Simulation summary

Q: What does RPBE give for ordered Ge₀.₂₅Sn₀.₇₅O₂ (#143)?
A: The volume is 23.3 Å³ per atom.

Q: What does PBEsol give for ordered Hf₀.₁₂₅Zr₀.₈₇₅N (#12) ((001) in-plane biaxial strain of -0.75%)?
A: The lattice constant a is 11.04 Å, the lattice constant b is 6.384 Å, the lattice constant c is 5.600 Å, the density is 8.277 g/cm³, the mean distance to the nearest neighbour is 2.252 Å and the shortest distance from Zr to its first shell of neighbours is 2.265 Å.

Q: What does PET-OMAD-S (machine-learned potential) give for Zn₄SSe₂Te (#8)?
A: The energy of formation is -0.62 eV per atom.

Q: What does PET-OMat-S (machine-learned potential) give for Ba2ZrTiO6 (P4/mmm) (at 2 GPa)?
A: The volume is 14.0 Å³ per atom.

Task: estimate the PBEsol result for Mn6AgZnN2 (P4/mmm) (+2.4% uniaxial strain along [100], other dimensions held).
Answer: mean distance to the nearest neighbour 2.054 Å, shortest distance from Mn to its first shell of neighbours 1.888 Å and longest distance from Mn to its first shell of neighbours 1.946 Å

Task: estimate the PBE result for Ti₂MnRu intermetallic (#123).
Answer: elastic constant C12 111.1 GPa, elastic constant C13 106.2 GPa, elastic constant C33 362.5 GPa, elastic constant C44 66.02 GPa, largest spin moment on one atom 0.714 μB and Poisson's ratio (Hill average) 0.303

Task: estimate the r2SCAN result for ordered Cd₀.₅Hg₀.₅S (#160) ((0001) in-plane biaxial strain of +2.4%).
Answer: volume 26.5 Å³ per atom

Task: estimate the PBEsol result for MgLaScO₄ (magnesium lanthanum scandium oxide) (#107) (P = 4 GPa).
Answer: volume 11.8 Å³ per atom